Calculated properties

diamond (C), Ce_{C} by HSE06 => Ce–C nearest-neighbour bond length for charge -1 2.00 angstrom, Δr(Ce) from the lattice site, q = -1 0.06 angstrom